## (0001)-oriented Y2Pd6B surface [No. 166], film thickness 4.6 Å
DFT (PBEsol) results
density of states within about 0.2 eV of the Fermi level: 0.332 states/eV per atom

## CV2, (110) film, about 7 Å thick, with Ti for the outermost V
r2SCAN meta-GGA results
density of states within about 0.2 eV of the Fermi level: 0.870 states/eV per atom

## LaRhGe [C2/m], (010) surface, 8.8 Å film
DFT (PBEsol) results
work function: 3.77 eV

## RbAu2PSe4 [I222], (100) surface, 12.8 Å film
HSE06 hybrid DFT results
theoretical band gap: 2.52 eV

## Pd2CuSn [P4/mmm], neutral Pd vacancy (next to 4 Cu, 4 Pd and 4 Sn), 32-atom cell
r2SCAN meta-GGA results
density of states within about 0.4 eV of the Fermi level: 0.450 states/eV per atom

## Be3ZnS2Se2 [No. 35], neutral interstitial zinc, 32-atom supercell
HSE06 hybrid DFT results
largest shift of a host atom: 1.978 Å

## cerium disulfide [No. 225]
r2SCAN meta-GGA results
theoretical band gap: 0.98 eV

## Ag2Cu3In [No. 156]
HSEsol results
density of states within about 0.4 eV of the Fermi level: 0.261 states/eV per atom